First-principles data

According to hybrid DFT (HSE06), Cr at an interstitial site (Cr(i)) in B3 aluminum antimonide has a nearest-neighbour Cr–Al distance, charge state +1 of 2.75 Å.